DFT results

* reaction HfCl$_{3}$(OAc)⁺(g) → HfCl$_{3}$⁺(g) + OAc(g): ωB97M-V//ωB97X-D3(BJ) (remark: not checked against measurements) ΔE$_{diss}$(0 K) 3.20 eV
* amorphous mixed oxide of indium, gallium and zinc in the atomic proportions 2:2:1, O atom (neighbours Zn at 1.91 Å (which has 4 O), Ga at 2.00 Å (5 O), Zn at 2.06 Å (5 O), In at 2.18 Å (5 O); 2.69 Å from the defect) at interstitial H (charge -1; as H on metal; nearest metals In at 1.9 Å, In at 1.9 Å, Zn at 3.0 Å, Ga at 3.3 Å and In at 3.4 Å): DFT (r2SCAN) (remark: such values missed their lab check; a learned potential made the glass; usually not the lowest form at this charge) ¹⁷O NMR quadrupolar coupling parameter C_Q 2.17 MHz, EFG tensor asymmetry 0.41
* iridium monosilicide (space group Pnma, No. 62), $\mathrm{Vac_{Si}}$ center: DFT-PBEsol (remark: the same calculation in r2SCAN missed its lab check on diffusion in compounds; the perfect crystal would probably distort at 0 K; a lower path may exist; the crystal distorts easily, so it may depend on the cell) E$_{m}$ (∥ a) 1.52 eV, migration barrier along c 1.52 eV
* initially clean monoclinic HfO$_{2}$(-111) with 6.9 HBr per nm² adsorbed, 1.31 nm² supercell: r2SCAN+rVV10 (remark: a rebuilt layer, which a real surface needn't reach; from a provisional projection) mean ICOHP per Br-Hf bond, added Br with 2 Hf neighbors -3.12 eV, average covalent bond order ICOBI between Br and Hf for newly added Br bonded to 2 Hf 0.52
* lone Ru ad-atom on Cu(100): r2SCAN+rVV10 adatom–Cu bond length (shortest) at the most stable site 2.44 Å, vertical distance above the outermost atom of the clean surface, at the minimum-energy site 1.62 Å, Bader charge at the lowest-energy site -0.03 e, absolute Hirshfeld spin moment of the adatom at its most stable site 2.25 μ_B
* adsorbed Mo cluster of 4 atoms on alpha-cristobalite SiO$_{2}$ (101) having 4.9 Si-CH$_{3}$ terminations per nm², most stable isomer not lying flat on the surface: r2SCAN+rVV10 min. d(Mo–Mo), intracluster 2.16 Å, d$_{min}$ to surface O 2.34 Å, Q$_{Bader}$ of the cluster 0.21 e, μ$_{spin}$(cluster), Hirshfeld 0.0 μ_B, cluster–support adhesion energy, E$_{adh}$ (gas-phase cluster fixed in the adsorbed geometry as reference, positive for binding) 1.51 eV
* GaN with 8.33% cation-site Er doping in the layered-hexagonal (h-BN-type) phase, layers held planar, σ = 0, single SQS configuration, Ga$_{44}$Er$_{4}$N$_{48}$: DFT (r2SCAN) (remark: the same calculation in HSE06 missed its lab check; 4f levels left out) theoretical E$_{g}$ (counting any defect levels) 1.74 eV
* H interstitial in amorphous In-Ga-Zn-O (In:Ga:Zn = 1:1:4), 156-atom model no. 3: DD-PBE0 (remark: a learned potential made the glass; not checked against measurements) depth of the (+1/-1) level below the conduction band edge with each charge state at its most stable site and only the hydride counted at -1 -0.41 eV, CTL (+1/-1) depth from the CBM, most stable site at each charge -0.32 eV
* combined attack of HF(aq) and H$_{3}$O⁺(aq) that cleaves the Si–N bond in silicon nitride modeled as the cluster Si(NH$_{2}$)$_{3}$-N(SiH$_{3}$)$_{2}$, associative reaction path, 1 M etchant as a preformed complex, 3 added explicit waters: B3LYP-D4/C-PCM (remark: this method missed its lab check; probably overstates the barrier, as another protonated group would leave first; ωB97M-V's Si-N barriers are far below those from measured etch rates) increase in Gibbs energy at 25 °C across the pair of points setting the barrier in ωB97M-V 79.7 kJ/mol
* gallium nitride, $\mathrm{Na_{Ga}}$ center, charge 0, spin 1, about Cs symmetry, nucleus: Na with 4 N at 2.18 to 2.25 Å, part of the defect, 2.25 Å from the atom with the most spin: PBEsol on HSE06 geometries sodium-23 electric quadrupole coupling constant eQV_zz/h -3.59 MHz, ∫(ρ↑ − ρ↓) dV over the atom's Voronoi cell 0.038 electrons
* Ta(NMe2)5 adsorbed on bare Mo(110), adsorbed as the whole molecule, 0.89 per square nanometre: r2SCAN+rVV10 (remark: partly dissociated, with a bond stretched by over 18%; at best metastable, as a reacted form is lower in r2SCAN+rVV10) adsorbate charge state from Bader charge analysis (net charge, electron gain negative) -0.99 e, ΔΦ$_{ads}$ -1.68 eV
* H-terminated Si$_{0.5}$Ge$_{0.5}$(100)-(2×1) surface with one H per dimer atom, etch step (*Ge)SiF3 + HF(g) → *GeH + SiF4(g) (HF breaking the last Si-Ge back bond; once the site has reacted with 2 HF), initial Si site coordination: 3 F at 1.58/1.59/1.59 Å + 1 Ge at 2.37 Å, A$_{cell}$ = 1.22 nm²: r2SCAN+rVV10 (remark: one random arrangement of the alloy) silicon-fluorine distance in the transition-state geometry, for the bond that forms 1.91 Å, germanium-hydrogen distance in the transition-state geometry, for the bond that forms 1.86 Å, fluorine-hydrogen distance in the transition-state geometry, for the bond that breaks 1.18 Å, silicon-germanium distance in the transition-state geometry, for the bond that breaks 2.67 Å, lower bound on ν‡, the imaginary frequency at the saddle point 971 cm-1